DFT results

tetragonal P42/nmc ZrO2 co-doped with Gd on 12.5% of cation sites and F on 6.25% of anion sites, fully relaxed, single Zr28Gd4O60F4 SQS; r²SCAN+rVV10 (remark: not checked against measurements; 4f levels left out); computed VBM–CBM gap (counting any defect levels): 4.6 eV
wurtzite Ga0.75Sc0.25N alloyed with Lu at 16.7% of the cation sites, fully relaxed, single Ga28Sc12Lu8N48 SQS; HSE06 on r²SCAN+rVV10 geometries (remark: this method missed its lab check); computed VBM–CBM gap (counting any defect levels): 3.5 eV
Pca2₁ ZrO2 with 6.25% Y on cation sites, compensated by vacancies on 1.56% of O sites, (111) film, -3% biaxial strain, one Zr30Y2O63 SQS, lowest-barrier unconstrained switching path found, 32 f.u.; HSE06 on r²SCAN+rVV10 geometries; computed VBM–CBM gap (at the transition state): 5.2 eV
wurtzite GaN with Zn on 16.7% of the cation sites and Zr on 16.7% of the cation sites, (0001) film at +2% biaxial strain, one quasi-random Ga32Zn8Zr8N48 cell; DFT-LDA (remark: the same calculation in HSE06 missed its lab check); computed VBM–CBM gap (counting any defect levels): 1.4 eV
O-deficient, Sc-doped monoclinic Hf0.5Zr0.5O2 (P21/c), 6.25% of cation sites holding Sc and 1.56% of O sites empty for charge neutrality, on a (111) polar-phase template at -1% epitaxial strain, in its own energetically favored orientation, one Hf15Zr15Sc2O63 quasirandom configuration; r2SCAN meta-GGA (remark: not checked against measurements; the monoclinic phase is strongly distorted); computed VBM–CBM gap (counting any defect levels): 4.2 eV
La,Ce-codoped polar orthorhombic (Pca2_1) Hf0.5Zr0.5O2 with La on 6.25% and Ce on 3.12% of the cation sites and compensating vacancies on 1.56% of the O sites, fully relaxed, single Zr15Hf14La2CeO63 SQS; HSE06 hybrid DFT (remark: not checked against measurements); computed VBM–CBM gap (counting any defect levels): 4.1 eV
HfO2 in the polar orthorhombic Pca2_1 structure doped with Sn at 6.25% of cation sites and containing uncompensated O vacancies at 1.56% of O sites, fully relaxed, single Hf30Sn2O63 SQS; r2SCAN meta-GGA (remark: not checked against measurements); computed VBM–CBM gap (counting any defect levels): 3.1 eV
SrTiO3–BaZrO3 perovskite superlattice with (001) orientation, alternating 1 and 1 cation planes, zero stress, space group Pc; DD-PBE0 on r²SCAN+rVV10 geometries (remark: not checked against measurements); computed VBM–CBM gap: 4.5 eV
polar orthorhombic (Pca21) ZrO2 with Sc on 6.25% of the cation sites and compensating vacancies on 1.56% of the O sites, clamped to the polar phase's (111) plane at 0% biaxial strain, in its own lowest orientation, one quasi-random Zr30Sc2O63 cell; r²SCAN+rVV10 (remark: not checked against measurements); computed VBM–CBM gap (counting any defect levels): 3.8 eV
Mg-Ta co-doped wurtzite AlN with 16.7% Mg and 8.33% Ta on the cation sites, film orientation (0001), -3% biaxial strain, Al36Mg8Ta4N48 simulation cell, one quasi-random structure; r2SCAN meta-GGA (remark: the same calculation in HSE06 missed its lab check); computed VBM–CBM gap (counting any defect levels): 2.0 eV
a parallel bilayer of PtS2 in AbC BcA stacking, sites lettered from the bottom, anions in capitals; HSE06 on r²SCAN+rVV10 geometries (remark: not checked against measurements); computed VBM–CBM gap: 2.1 eV
Hf0.5Zr0.5O2 in the tetragonal P42/nmc phase with 18.8% titanium substitution on the cation sublattice, fully relaxed, single Hf13Zr13Ti6O64 SQS; r²SCAN+rVV10 (remark: not checked against measurements; the tetragonal cell is distorted, and is tetragonal only on average); computed VBM–CBM gap (counting any defect levels): 3.5 eV
perovskite phase of PbTiO3, biaxially strained (001) film, ε = -2%, space group P4mm; HSE06 on r²SCAN+rVV10 geometries (remark: not checked against measurements); computed VBM–CBM gap: 3.0 eV
polar orthorhombic (Pca21) HfO2 with Si on 6.25% of the cation sites, (111) film at 0% biaxial strain, one quasi-random Hf30Si2O64 cell, uniform polarization reversal through the tetragonal structure; HSE06 on r²SCAN+rVV10 geometries (remark: the tetragonal structure is distorted); computed VBM–CBM gap (at the transition state): 6.0 eV
O-deficient, Gd-doped monoclinic HfO2 (P21/c), 6.25% of cation sites holding Gd and 1.56% of O sites empty for charge neutrality, on a (001) polar-phase template at -2% epitaxial strain, in its own energetically favored orientation, one Hf30Gd2O63 quasirandom configuration; r2SCAN meta-GGA (remark: not checked against measurements; 4f levels left out); computed VBM–CBM gap (counting any defect levels): 4.3 eV
Pca2₁ Hf0.5Zr0.5O2 with Y on 12.5% and Ta on 12.5% of the cation sites, fully relaxed, single Hf12Zr12Y4Ta4O64 SQS; r²SCAN+rVV10 (remark: not checked against measurements); computed VBM–CBM gap (counting any defect levels): 4.1 eV